rock-salt calcium sulfide
functional: DFT-r2SCAN
average sound velocity v$_m$: 4.50 km s⁻¹
longitudinal sound velocity along the fastest direction: 7.26 km s⁻¹
lowest elastic wave velocity along any direction: 3.74 km s⁻¹
characteristic acoustic impedance of the polycrystalline material: 17.6 MRayl
amorphous limit of the lattice thermal conductivity at room temperature from the Cahill model: 0.89 W m-1 K-1

Ac1 Pb1 Pt2 [Pmma]
functional: r2SCAN+rVV10
remark: metallic, and in good metals electrons carry most of the heat
average sound velocity v$_m$: 1.64 km s⁻¹
longitudinal sound velocity along the fastest direction: 3.41 km s⁻¹
lowest elastic wave velocity along any direction: 1.07 km s⁻¹
characteristic acoustic impedance of the polycrystalline material: 42.6 MRayl
amorphous limit of the lattice thermal conductivity at room temperature from the Cahill model: 0.39 W m-1 K-1

Ba2 O6 Rh1 Ta1 [Fm$\bar{3}$m]
functional: DFT-r2SCAN
average sound velocity v$_m$: 3.93 km s⁻¹
longitudinal sound velocity along the fastest direction: 6.52 km s⁻¹
lowest elastic wave velocity along any direction: 3.31 km s⁻¹
characteristic acoustic impedance of the polycrystalline material: 50.8 MRayl
amorphous limit of the lattice thermal conductivity at room temperature from the Cahill model: 1.12 W m-1 K-1

Mg3 O5 Ti2 [R$\bar{3}$m]
functional: DFT-r2SCAN
average sound velocity v$_m$: 6.68 km s⁻¹
longitudinal sound velocity along the fastest direction: 9.89 km s⁻¹
lowest elastic wave velocity along any direction: 5.93 km s⁻¹
characteristic acoustic impedance of the polycrystalline material: 43.0 MRayl
amorphous limit of the lattice thermal conductivity at room temperature from the Cahill model: 1.73 W m-1 K-1